dissociation of one N(CH3)2 ligand from adsorbed Mo((CH3)3CN)2(N(CH3)2)2, giving Mo((CH3)3CN)2(N(CH3)2)* and N(CH3)2*, on Mo(110) at a CO precoverage of 4.6 nm⁻², 1.75 nm² cell by rev-vdW-DF2 (remark: this method missed its lab check on clean surfaces' barriers) -> activation energy from the adsorbed reactant 0.68 eV, difference in gas-referenced transition-state energy between the covered and clean surfaces (covered − clean) -0.05 eV
decomposition of adsorbed CHN(C)CHCHN to adsorbed CHCHN and adsorbed CHNC on Co/Si-terminated CoSi2(110) by rev-vdW-DF2 (remark: this method missed its lab check; the surface itself rearranges; the barrier may be far too high, as the path may not begin at the reactant's lowest pose) -> activation energy from the adsorbed reactant 0.71 eV
ligand-loss step Al(CH3CH(CH2)CH3)3Cl(ad) → Al(CH3CH(CH2)CH3)2Cl(ad) + CH3CH(CH2)CH3(ad) on the Al-terminated NiAl(100) slab by r2SCAN+rVV10//rev-vdW-DF2 (remark: the same calculation in rev-vdW-DF2 missed its lab check) -> activation energy from the adsorbed reactant 0.48 eV
hydrogen transfer from SiH2I* to the Sc/Si-terminated ScSi(010) surface (c < a < b axis convention) to give SiHI* and H* by RPBE//rev-vdW-DF2 (remark: a bond is so stretched that an adsorbate may be little more than its pieces; the barrier may be far too high, as the path may not begin at the reactant's lowest pose; only an estimate, as no saddle converged; a reactant or product has no intact minimum) -> activation energy from the adsorbed reactant 0.29 eV
CH3CNC(CH)CH2(ads) → CH2C(CH)N(ads) + CH3C(ads) on Al/Cu-terminated θ CuAl2(101) by r2SCAN+rVV10//rev-vdW-DF2 (remark: the same calculation in rev-vdW-DF2 missed its lab check; the surface itself rearranges) -> activation energy from the adsorbed reactant 0.89 eV
Si2Cl6* → 2 SiCl3* on mixed Ni/Si-terminated NiSi(111) with 1.7 CH2CHCH2/nm² preadsorbed, 1.16 nm² cell by r2SCAN+rVV10//rev-vdW-DF2 (remark: the same calculation in rev-vdW-DF2 missed its lab check on clean surfaces' barriers; the layer rearranges into a higher form than its reference, and a lower one may exist; DFT didn't follow the whole path) -> activation energy from the adsorbed reactant 1.37 eV, Ea,app (from the gas-phase reactant) 0.70 eV
reaction Hf(N(CH3)2)3(NH3)(Cp)* → Hf(N(CH3)2)3(NH2)(Cp)* + H* on Hf/N-terminated HfN(100) by r2SCAN+rVV10//rev-vdW-DF2 (remark: the same calculation in rev-vdW-DF2 missed its lab check; a much lower path may exist) -> activation energy from the adsorbed reactant 1.65 eV
AlH(CH3)2(ads) → AlH(CH3)(ads) + CH3(ads) on the Al-terminated (100) surface of RuAl at a CH3 precoverage of 6.5 nm⁻², 1.07 nm² cell by rev-vdW-DF2 (remark: this method missed its lab check on clean surfaces' barriers; the layer rearranges into a higher form than its reference, and a lower one may exist) -> activation energy from the adsorbed reactant 1.06 eV, reverse Ea relative to isolated adsorbed products 0.50 eV, Ea,app (from the gas-phase reactant) -0.16 eV, difference in gas-referenced transition-state energy between the covered and clean surfaces (covered − clean) 1.16 eV
reaction Zn(C2H5)2* → Zn(C2H5)* + C2H5* on Ir(111) precovered with 1.9 hfac per nm², 1.61 nm² cell, hfac: hexafluoroacetylacetonate by rev-vdW-DF2 (remark: this method missed its lab check on clean surfaces' barriers; further bonds break past the saddle) -> activation energy from the adsorbed reactant 0.00 eV, Ea,app (from the gas-phase reactant) -1.80 eV
reaction Rh(EtCp)(cod)* → Rh(cyclo[C(CHCH3)CHCHCHCH])(cod)* + H* on Rh(111) precovered with 5.7 NH per nm², 1.57 nm² cell, cod: 1,5-cyclooctadiene by optB88-vdW//rev-vdW-DF2 (remark: the same calculation in rev-vdW-DF2 missed its lab check on clean surfaces' barriers) -> activation energy from the adsorbed reactant 1.47 eV
the reaction SiClOCH3* → CH3O* + SiCl* on Si-terminated ZrSi2(021) (axes c < a < b) by optB88-vdW//rev-vdW-DF2 (remark: the same calculation in rev-vdW-DF2 missed its lab check; the barrier may be too low, as DFT didn't follow the whole path) -> activation energy from the adsorbed reactant 0.57 eV
reaction Zr(CH3)2(Cp)* → Zr(CH3)2* + (Cp)* on Al-terminated D023-ZrAl3(110) by rev-vdW-DF2 (remark: this method missed its lab check; a much lower path may exist; DFT didn't follow the whole path) -> activation energy from the adsorbed reactant 1.98 eV
reaction Mo((CH3)3CN)2(N(CH3)2)2* → Mo(CH3C(CH2)(CH3)N)((CH3)3CN)(N(CH3)2)2* + H* on Si-terminated tetragonal MoSi2(112) precovered with 19.4 Mo per nm², 1.65 nm² cell by RPBE//rev-vdW-DF2 (remark: an adsorbed state may be short-lived) -> activation energy from the adsorbed reactant 0.65 eV
decomposition of surface-bound CH3NC(CH3)NCH to surface-bound CH3NC(CH3)NC and hydrogen adatom on Co(0001) by r2SCAN+rVV10//rev-vdW-DF2 (remark: the same calculation in rev-vdW-DF2 missed its lab check) -> activation energy from the adsorbed reactant 1.31 eV
surface reaction CH2OH* → CHOH* + H* over η2-CuAl(001) (Al/Cu termination, b < c < a setting) by optB88-vdW//rev-vdW-DF2 (remark: the same calculation in rev-vdW-DF2 missed its lab check) -> activation energy from the adsorbed reactant 1.72 eV
SiHBr_ads → SiH_ads + Br_ads on silicon-terminated Mo5Si3(110) by r2SCAN+rVV10//rev-vdW-DF2 (remark: the same calculation in rev-vdW-DF2 missed its lab check) -> activation energy from the adsorbed reactant 0.58 eV
*Mo(NH3)P(PF3)3 → *Mo(NH3)P(PF3)2 + *PF3 on β-Mo2N(001) (Mo/N-terminated) by rev-vdW-DF2 (remark: this method missed its lab check) -> activation energy from the adsorbed reactant 0.92 eV
Si3H8(ad) → SiH3SiHSiH3(ad) + H(ad) on Co/Si-terminated CoSi(100) precovered with CH2CHCH2 at 3.4 × 10¹⁴ cm⁻², 1.17 nm² cell by RPBE//rev-vdW-DF2 (remark: the layer rearranges into a higher form than its reference, and a lower one may exist; it may split as it lands; the reactant is unbound in this method, so this means little) -> activation energy from the adsorbed reactant 0.44 eV
elementary step N2O* → NO* + N* on O-covered Ru(0001) with 9.8 preadsorbed O atoms per nm², 1.02 nm² cell by RPBE//rev-vdW-DF2 (remark: the barrier may be too high, as the path starts above the reactants' lowest state) -> activation energy from the adsorbed reactant 1.14 eV, reverse Ea relative to isolated adsorbed products 1.79 eV, Ea,app (from the gas-phase reactant) 1.07 eV, difference in gas-referenced transition-state energy between the covered and clean surfaces (covered − clean) 1.22 eV
the reaction Ni(CH2CHCH2)(Cp)* → Ni(CH2CHCH)(Cp)* + H* on Ni-terminated δ-Ni2Si(100) (axes b < a < c) precovered with 3.8 Cl per nm², 1.05 nm² cell by r2SCAN+rVV10//rev-vdW-DF2 (remark: the same calculation in rev-vdW-DF2 missed its lab check on clean surfaces' barriers; the layer rearranges into a higher form than its reference, and a lower one may exist; the barrier may be too high, as the path starts above the reactants' lowest state) -> activation energy from the adsorbed reactant 0.62 eV
Cl loss from Si2Cl6* to give SiCl2SiCl3* and Cl* on the Si-terminated (110) facet of Mo3Si already carrying 5.2 I adatoms per nm², 1.35 nm² cell by optB88-vdW//rev-vdW-DF2 (remark: the same calculation in rev-vdW-DF2 missed its lab check on clean surfaces' barriers; a lower path may have been missed; only an estimate, as no saddle converged) -> activation energy from the adsorbed reactant 1.04 eV, Ea,app (from the gas-phase reactant) 0.22 eV
reaction Ta((CH3)3CN)(N(CH3)2)3* → Ta(N(CH3)2)3* + (CH3)3CN* on N-terminated ε-TaN(10-11) by optB88-vdW//rev-vdW-DF2 (remark: the same calculation in rev-vdW-DF2 missed its lab check; a much lower path may exist) -> activation energy from the adsorbed reactant 1.15 eV, Ea,app (from the gas-phase reactant) -3.16 eV
reaction Ti(N(CH3)2)2Cl2* → Ti(N(CH3)2)Cl2* + N(CH3)2* on Si-terminated C54-TiSi2(111) precovered with 5.1 I per nm², 1.36 nm² cell by RPBE//rev-vdW-DF2 (remark: the surface itself rearranges; only an estimate, as no saddle converged; the reactant is unbound in this method, so this means little) -> activation energy from the adsorbed reactant 1.58 eV
the reaction Al(EtCp)Cl2* → Al(EtCp)Cl* + Cl* on Al-terminated Ni2Al3(10-11) by optB88-vdW//rev-vdW-DF2 (remark: the same calculation in rev-vdW-DF2 missed its lab check) -> activation energy from the adsorbed reactant 0.26 eV, Ea,app (from the gas-phase reactant) -2.43 eV